monoclinic HfO2, Ti_{Hf}–Zr_{Hf} complex, charge -1, spin 1/2, about C1 symmetry, nucleus: O with 1 Ti at 2.03 Å, 1 Zr at 2.03 Å and 1 Hf at 2.09 Å, 2.03 Å from the atom with the most spin by PBEsol on HSE06 geometries → isotropic hyperfine parameter a for ¹⁷O 5.16 MHz, ¹⁷O anisotropic hfi parameter (A∥ − a)/2 -1.51 MHz, oxygen-17 quadrupole coupling constant (QCC) -1.10 MHz, local spin population from Voronoi analysis 0.015 electrons
alpha-Al2O3 in R-3c, #167, vanadium substituting for Al, charge +1, spin 1/2, about C1 symmetry, nucleus: O with 3 Al at 1.87 to 2.01 Å and 1 V at 1.88 Å, 1.88 Å from the atom with the most spin by HSE06 → isotropic hyperfine parameter a for ¹⁷O 2.31 MHz, ¹⁷O anisotropic hfi parameter (A∥ − a)/2 -6.03 MHz, oxygen-17 quadrupole coupling constant (QCC) -1.93 MHz, nuclear quadrupole coupling asymmetry η 0.79, local spin population from Voronoi analysis 0.020 electrons, site-projected net spin of p character (PAW sphere) 0.005 electrons